DFT results

Calculations on a thin film exposing the (110) face of Zr₄N (about 11 Å thick, with Ti for the outermost Zr) with PBEsol yield a work function of 3.25 eV.
Calculations on the (110) facet of TaFe₄Al₃ in P4/mmm (4.1 Å film) with PBEsol yield a work function of 4.53 eV.
Calculations on the (100) facet of CoGa₂ in I4/mmm (4.0 Å film) with PBEsol yield a work function of 4.67 eV.
With rVV10, we obtain for Bi_Te (site 1 of 3) in a sheet of Pt₄S₂Se₃Te₃ (1 in 6) (remark: doubtful) a work function of 4.71 eV.
Calculations on the (001) surface of Sc2Ni6Si in C2/m (10.7 Å film) with PBEsol yield a work function of 4.75 eV.
With PBEsol, we obtain for a thin film exposing the (110) face of Nb₅Pd₄As₄ (about 7 Å thick, with Pt for the outermost Pd) a work function of 4.60 eV.
With HISS, we obtain for the (100) surface of CaPdAuGa2 in P4/nmm (6.3 Å film) a work function of 3.71 eV.
With r2SCAN, we obtain for the (100) facet of ScPd₂In₇ in I4/mmm (6.8 Å film) a work function of 4.27 eV.
With HSE12s, we obtain for the (10-10) surface of ZrPtSi in P63mc (10.9 Å film) (remark: doubtful: the cells may differ in a second way, such as a distortion that only some of them made, so their differences needn't come from the stated change) a work function of 4.68 eV.
With r2SCAN, we obtain for the (100) facet of ZrIr₂In in I4/mmm (6.4 Å film) a work function of 4.23 eV.
Calculations on the (10-10) facet of Sc₂ZrN₃ in P-3m1 (11.0 Å film) with MS1 yield a work function of 3.92 eV.
Calculations on the (110) facet of Ti₂W in I4/mmm (6.8 Å film) with v2-sregTM yield a work function of 4.72 eV.
With PBEsol, we obtain for the (101) surface of ScZrSe in P4/nmm (10.4 Å film) a work function of 3.47 eV.
With SCAN+rVV10, we obtain for the (001) surface of ZrTiN2 in I41/amd (8.8 Å film) a work function of 2.26 eV.
With HISS+SOC, we obtain for the (100) surface of Ta3Al2 in P4/mbm (17.3 Å film) a work function of 4.27 eV.
Calculations on the (11-20) facet of Co₃Cu in R-3m (6.1 Å film) with HISS (remark: doubtful: the cells may be in different spin or electronic states, so their differences needn't come from the stated change) yield a work function of 4.20 eV.
Calculations on the (11-20) surface of NiAuSnBi in P3m1 (8.4 Å film) with HSE06 yield a work function of 4.50 eV.
Calculations on the (110) facet of MoNi₂Cu in P4/mmm (7.3 Å film) with LDA yield a work function of 4.87 eV.
With PBEsol, we obtain for the (110) facet of V₂WFe in Fm-3m (6.2 Å film) (remark: doubtful) a work function of 4.84 eV.
With HSEsol, we obtain for the (100) surface of Sc5Co in C2/m (10.1 Å film) a work function of 3.20 eV.
With PBEsol, we obtain for a thin film exposing the (101) face of Th₂Ge (about 12 Å thick, with Sn for the outermost Ge) a work function of 3.41 eV.
Calculations on the (010) facet of La₃Ni₄Si₂ in C2/m (6.0 Å film) with HSE06 yield a work function of 3.17 eV.
Calculations on the (101) facet of TaRh in P4/mmm (13.7 Å film) with HISS+SOC yield a work function of 4.61 eV.
With mBEEF, we obtain for the (0001) facet of Sc₃S₂ in R-3c (11.7 Å film) a work function of 4.20 eV.
With HSE06, we obtain for a (100) film of SrIn2Bi (about 10 Å thick (on the ordered crystal's own axes), with Al for the outermost In) a work function of 4.08 eV.
With r2SCAN, we obtain for the (110) facet of TaMo₂ in P4/mmm (9.0 Å film) a work function of 4.54 eV.
With r2SCAN, we obtain for the (010) facet of LaPd₈In₂ in P-1 (18.5 Å film) a work function of 4.53 eV.
Calculations on the (110) facet of Mg₂PdBi in P4/mmm (7.0 Å film) with HSE06 yield a work function of 3.87 eV.
With HSE06, we obtain for the (001) facet of TaNi₄P₂ in P4₂/mnm (5.2 Å film) a work function of 4.74 eV.
Calculations on the (110) facet of TaCoNiAl in F-43m (4.2 Å film) with PBEsol yield a work function of 4.64 eV.
With HSE06, we obtain for the (10-10) facet of CoPdSb₂ in P-3m1 (10.3 Å film) a work function of 4.69 eV.
Calculations on the (010) facet of Sc₃TeSe in P2₁/m (3.9 Å film) with PBEsol yield a work function of 3.23 eV.